Computed values

- ordered Mg₀.₅Zn₀.₅SiN₂ (No. 10): rev-vdW-DF2 (remark: doubtful: it includes the strain energy of another functional's geometry) energy of mixing from ZnSiN2 and MgSiN2 in the R-3m structure -5.925 meV/atom